Calculated properties

* Zn4SnSiO8 (I-4): r²SCAN+D3(BJ)-ATM cell volume per atom 12.2 Å3/atom